First-principles data

| Compound | Space group | Method | Result |
|---|---|---|---|
| cubic RbInH3 (rubidium indium hydride) | Pm-3m | r²SCAN | energy of formation 0.0 eV per atom |
| MgCN2 | R-3m | r²SCAN | highest vibration at Γ, without the longitudinal shift 2140 cm⁻¹; strongest Raman line between 120 and 400 cm⁻¹ 260 cm⁻¹; scattering efficiency of the strongest Raman line between 120 and 400 cm⁻¹ 89.4 10⁻⁹ per cm and steradian; scattering efficiency of all the Raman lines between 120 and 400 cm⁻¹, longitudinal ones aside 89.4 10⁻⁹ per cm and steradian; share of the strongest Raman line between 120 and 400 cm⁻¹ in the spectrum's area 30 % |